Computed values

LaYS$_{3}$ (Cmcm, no. 63) was studied in BLYP, where its volume equals 25.8 Å³ per atom.